{"compound": "wz-CoO(0001) with 5.7 bridging OH nm⁻², as a model of the native oxide on cobalt", "system": "reaction O-H* + RuCpEt(CO)2 → O-RuEt(CO)2* + CpH (RuCpEt(CO)2 = dicarbonyl(cyclopentadienyl)(ethyl)ruthenium), in-plane cell area 1.40 nm², pressure of the gas 10 Pa", "method": "transition-state theory on rev-vdW-DF2//r2SCAN+rVV10", "remark": "this method missed its lab check on sticking probabilities; this method nearly closes the oxide's gap", "Arrhenius activation energy of the reaction from the adsorbed state (250 °C) [eV]": 0.98, "log10 of the rate constant of the reaction from the adsorbed state in s⁻¹ (250 °C)": 2.5, "log10 of the reverse rate constant in s⁻¹ (250 °C)": 7.0, "log10 of the reaction probability per collision (250 °C)": -11.1}
{"compound": "chlorinated monoclinic HfO2(-111), with 2.3 terminal Cl and 6.9 bridging Cl per nm²", "system": "reaction Cl* + Hf(NMe2)4 → NMe2* + HfCl(NMe2)3 (Hf(NMe2)4 = tetrakis(dimethylamido)hafnium), 1.31 nm² cell, gas at 10 Pa", "method": "transition-state theory on r2SCAN+rVV10", "remark": "this method missed its lab check on sticking probabilities; a lower path may exist; includes the strain of a crowded layer", "Arrhenius activation energy of the reaction from the adsorbed state (250 °C) [eV]": 1.47, "log10 of the prefactor of the reaction from the adsorbed state in s⁻¹ (250 °C)": 9.7, "log10 of the rate constant of the reaction from the adsorbed state in s⁻¹ (250 °C)": -4.5, "log10 of the reverse rate constant in s⁻¹ (250 °C)": -3.6, "log10 of the reaction probability per collision (250 °C)": -17.8}
{"compound": "bare Pt(111)", "system": "reaction Ru(chd)(CO)3 → Ru(chd)(CO)2* + CO* (Ru(chd)(CO)3 = tricarbonyl(1,3-cyclohexadiene)ruthenium), 1.07 nm² cell, gas at 10 Pa", "method": "transition-state theory on rev-vdW-DF2//r2SCAN+rVV10", "remark": "this method missed its lab check on sticking probabilities; a higher saddle may lie on the way; an unconfirmed saddle; from a constrained structure, not a true saddle; its electronic state is in doubt; the adsorbed molecule has a nearly broken bond", "Arrhenius activation energy of the reaction from the adsorbed state (250 °C) [eV]": 0.12, "log10 of the rate constant of the reaction from the adsorbed state in s⁻¹ (250 °C)": 11.7}
{"compound": "clean W(110)", "system": "reaction Hf(NMe2)4 → C8H23HfN4* + H* (by C-H scission; Hf(NMe2)4 = tetrakis(dimethylamido)hafnium) at a full inhibitor layer of butanethiol (bound by BuSH → C4H9S* + ½ H2; 6.1 per nm²), less one molecule per cell,, in-plane cell area 1.48 nm², pressure of the gas 10 Pa", "method": "transition-state theory on rev-vdW-DF2//r2SCAN+rVV10", "remark": "not checked against measurements; a higher saddle may lie on the way; an unconfirmed saddle; the reference layer relaxed to a lower form; with estimated vibrations", "Arrhenius activation energy of the reaction from the adsorbed state (250 °C) [eV]": 2.89, "log10 of the rate constant of the reaction from the adsorbed state in s⁻¹ (250 °C)": -19.3, "log10 of the reaction probability per collision (250 °C)": -34.1}
{"compound": "clean Ru(0001)", "system": "reaction Ru(EtCp)2 → C14H17Ru* + H* (by C-H scission; Ru(EtCp)2 = bis(ethylcyclopentadienyl)ruthenium) at a full inhibitor layer of (dimethylamino)dimethyl(octyl)silane (bound by SiMe2(nOct)(NMe2) → SiC12H28N* + ½ H2; 1.9 per nm²), less one molecule per cell,, in-plane cell area 1.57 nm², pressure of the gas 10 Pa", "method": "transition-state theory on rev-vdW-DF2//r2SCAN+rVV10", "remark": "not checked against measurements; the reference layer relaxed to a lower form; with estimated vibrations", "Arrhenius activation energy of the reaction from the adsorbed state (250 °C) [eV]": 0.77, "log10 of the rate constant of the reaction from the adsorbed state in s⁻¹ (250 °C)": 5.4, "log10 of the reverse rate constant in s⁻¹ (250 °C)": 5.7, "log10 of the reaction probability per collision (250 °C)": -2.7}
{"compound": "amorphous MoO3, OH coverage 4.1 nm⁻² (native MoOx model)", "system": "reaction O-H* + Ru(EtCp)2 → O-Ru(EtCp)* + EtCpH (Ru(EtCp)2 = bis(ethylcyclopentadienyl)ruthenium) at a full inhibitor layer of aniline (bound by aniline + OH* → C6H6N* + H2O; 2.7 per nm²), less one molecule per cell,, in-plane cell area 1.46 nm², pressure of the gas 10 Pa", "method": "transition-state theory on optB88-vdW//r2SCAN+rVV10", "remark": "not checked against measurements; an unconfirmed saddle; one patch of a glass that a learned potential made; with estimated vibrations", "Arrhenius activation energy of the reaction from the adsorbed state (250 °C) [eV]": 0.26, "log10 of the rate constant of the reaction from the adsorbed state in s⁻¹ (250 °C)": 10.5, "log10 of the reaction probability per collision (250 °C)": -8.7}
{"compound": "amorphous Al2O3 with 7.2 OH per nm², carrying the product of O-H* + Ru(EtCp)(dmpd) → O-Ru(EtCp)* + Hdmpd", "system": "reaction Ru(EtCp)* + H2 → RuH(EtCp)* + H* (with that H on an atom that held the fragment), 1.11 nm² cell, gas at 10 Pa", "method": "transition-state theory on rev-vdW-DF2//r2SCAN+rVV10", "remark": "not checked against measurements; a bond of the adsorbed molecule is much longer than in the gas; one patch of a glass that a learned potential made; the slab has a lower form", "Arrhenius activation energy of the reaction from the adsorbed state (250 °C) [eV]": 0.73, "log10 of the rate constant of the reaction from the adsorbed state in s⁻¹ (250 °C)": 6.0, "log10 of the forward rate per site in s⁻¹, ignoring the reverse reaction (250 °C)": -3.9}
{"compound": "a-SiO2 with a surface OH coverage of 4.1 per nm²", "system": "reaction O-H* + NiCp2 → O-Ni(C5H5)* + CpH (NiCp2 = bis(cyclopentadienyl)nickel), in-plane cell area 1.45 nm², pressure of the gas 10 Pa", "method": "transition-state theory on rev-vdW-DF2//r2SCAN+rVV10", "remark": "this method missed its lab check on sticking probabilities; one patch of a glass that a learned potential made; the adsorbed and transition states count from slightly different forms of the surface; the reference surface relaxed to a lower form; the slab has a lower form", "Arrhenius activation energy of the reaction from the adsorbed state (250 °C) [eV]": 0.91, "log10 of the rate constant of the reaction from the adsorbed state in s⁻¹ (250 °C)": 3.6}
{"compound": "clean Mo(110)", "system": "reaction Mo(cht)(CO)3 → Mo(cht)(CO)2* + CO* (Mo(cht)(CO)3 = tricarbonyl(cycloheptatriene)molybdenum) at a full inhibitor layer of aniline (bound by aniline → C6H6N* + ½ H2; 2.6 per nm²), in-plane cell area 1.54 nm², pressure of the gas 10 Pa", "method": "transition-state theory on rev-vdW-DF2//r2SCAN+rVV10", "remark": "not checked against measurements; from a constrained structure, not a true saddle; its electronic state is in doubt; the top is only an upper limit; the top may be a constrained point on the way into the layer; with estimated vibrations", "Arrhenius activation energy of the reaction from the adsorbed state (250 °C) [eV]": 2.55, "log10 of the rate constant of the reaction from the adsorbed state in s⁻¹ (250 °C)": -14.9}
{"compound": "native oxide of tungsten, modeled as amorphous WO3 with 4.1 OH per nm²", "system": "reaction O-H* + MoO2Cl2 → O-MoO2Cl* + HCl at a full inhibitor layer of butylphosphonic acid (bound by BuPO3H2 + OH* → PC4H10O3* + H2O; 1.4 per nm²), in-plane cell area 1.46 nm², pressure of the gas 10 Pa", "method": "transition-state theory on optB88-vdW//r2SCAN+rVV10", "remark": "not checked against measurements; an unconfirmed saddle; one patch of a glass that a learned potential made; with estimated vibrations", "Arrhenius activation energy of the reaction from the adsorbed state (400 °C) [eV]": 0.42, "log10 of the rate constant of the reaction from the adsorbed state in s⁻¹ (400 °C)": 10.1, "log10 of the reverse rate constant in s⁻¹ (400 °C)": 10.8, "log10 of the reaction probability per collision (400 °C)": -2.7}
{"compound": "Si(100)-(2×1) surface with one OH and one H per dimer and all OH groups aligned on one side of the row", "system": "reaction O-[C3H9Si]* + Hf(NMe2)4 → O-Hf(NMe2)3* + [C3H9Si]NMe2 (Hf(NMe2)4 = tetrakis(dimethylamido)hafnium) at a full inhibitor layer of (dimethylamino)trimethylsilane (bound by SiMe3(NMe2) + H* → SiC3H9* + C2H7N; 3.4 per nm²), in-plane cell area 1.18 nm², pressure of the gas 10 Pa", "method": "transition-state theory on r2SCAN+rVV10", "remark": "not checked against measurements; from a constrained structure, not a true saddle; with estimated vibrations", "Arrhenius activation energy of the reaction from the adsorbed state (250 °C) [eV]": 4.36, "log10 of the rate constant of the reaction from the adsorbed state in s⁻¹ (250 °C)": -32.1, "log10 of the reaction probability per collision (250 °C)": -46.6}
{"compound": "clean Co(0001)", "system": "reaction C5H14NSi* + H2O → SiMe3(NMe2) + OH* at a full inhibitor layer of (dimethylamino)trimethylsilane (bound by SiMe3(NMe2) → SiC5H14N* + ½ H2; 2.0 per nm²), in-plane cell area 1.47 nm², pressure of the gas 10 Pa", "method": "transition-state theory on rev-vdW-DF2//r2SCAN+rVV10", "remark": "r2SCAN+rVV10 missed its lab check on layers' densities and losses", "Arrhenius activation energy of the reaction from the adsorbed state (250 °C) [eV]": 0.64, "log10 of the rate constant of the reaction from the adsorbed state in s⁻¹ (250 °C)": 5.7, "log10 of the reverse rate constant in s⁻¹ (250 °C)": 2.8, "Arrhenius activation energy of desorption of the gaseous product (250 °C) [eV]": 0.64, "log10 of the rate constant of desorption of the gaseous product in s⁻¹ (250 °C)": 11.2, "log10 of the reaction probability per collision (250 °C)": -6.1}
{"compound": "hydroxylated monoclinic ZrO2(-111), with 4.5 bridging OH per nm², carrying the product of O-H* + Mo(NtBu)2(NMe2)2 → O-Mo(NtBu)2(NMe2)* + HNMe2", "system": "reaction Mo(NtBu)2(NMe2)* + H2 → MoH(NtBu)2* + HNMe2, 1.33 nm² cell, gas at 10 Pa", "method": "transition-state theory on r2SCAN+rVV10", "remark": "not checked against measurements", "Arrhenius activation energy of the reaction from the adsorbed state (250 °C) [eV]": 1.62, "log10 of the prefactor of the reaction from the adsorbed state in s⁻¹ (250 °C)": 10.6, "log10 of the rate constant of the reaction from the adsorbed state in s⁻¹ (250 °C)": -5.0, "log10 of the reverse rate constant in s⁻¹ (250 °C)": -1.2, "Arrhenius activation energy of desorption of the gaseous product (250 °C) [eV]": 0.76, "log10 of the prefactor of desorption of the gaseous product in s⁻¹ (250 °C)": 17.6}
{"compound": "β-Si3N4(0001) functionalized with Si-H (6.0 nm⁻²) and NH (6.0 nm⁻²)", "system": "reaction Si-H* + RuCp2 → Si-Ru(C5H5)* + CpH (RuCp2 = bis(cyclopentadienyl)ruthenium), in-plane cell area 1.50 nm², pressure of the gas 10 Pa", "method": "transition-state theory on ωB97M-V//r2SCAN+rVV10", "remark": "r2SCAN+rVV10 missed its lab check on sticking probabilities; a lower path may exist", "Arrhenius activation energy of the reaction from the adsorbed state (250 °C) [eV]": 3.05, "log10 of the rate constant of the reaction from the adsorbed state in s⁻¹ (250 °C)": -16.7, "log10 of the reverse rate constant in s⁻¹ (250 °C)": 6.4, "log10 of the reaction probability per collision (250 °C)": -27.3}
{"compound": "clean Cu(111)", "system": "reaction Ru(tmm)(CO)3 → Ru(CO)3* + tmm* (Ru(tmm)(CO)3 = tricarbonyl(trimethylenemethane)ruthenium) at a full inhibitor layer of butanoic acid (bound by nPrCOOH → C4H7O2* + ½ H2; 6.1 per nm²), in-plane cell area 1.48 nm², pressure of the gas 10 Pa", "method": "transition-state theory on optB88-vdW//r2SCAN+rVV10", "remark": "not checked against measurements; a surface atom is drawn up, over an unknown barrier; from a constrained structure, not a true saddle; its electronic state is in doubt; the inhibitors move aside, over an unknown barrier; with estimated vibrations", "Arrhenius activation energy of the reaction from the adsorbed state (250 °C) [eV]": 3.34, "log10 of the rate constant of the reaction from the adsorbed state in s⁻¹ (250 °C)": -18.9, "log10 of the reaction probability per collision (250 °C)": -32.4}
{"compound": "bare TiN(100) surface", "system": "reaction [C2H3O2]* + Ru(cymene)(chd) → [C2H3O2]Ru(cymene)* + chd (Ru(cymene)(chd) = (1,3-cyclohexadiene)(p-cymene)ruthenium) at a full inhibitor layer of acetic acid (bound by AcOH → C2H3O2* + ½ H2; 5.6 per nm²), less one molecule per cell,, in-plane cell area 1.78 nm², pressure of the gas 10 Pa", "method": "transition-state theory on optB88-vdW//r2SCAN+rVV10", "remark": "not checked against measurements; a higher saddle may lie on the way; from a constrained structure, not a true saddle; with estimated vibrations", "Arrhenius activation energy of the reaction from the adsorbed state (250 °C) [eV]": 3.66, "log10 of the rate constant of the reaction from the adsorbed state in s⁻¹ (250 °C)": -22.7, "log10 of the reaction probability per collision (250 °C)": -30.5}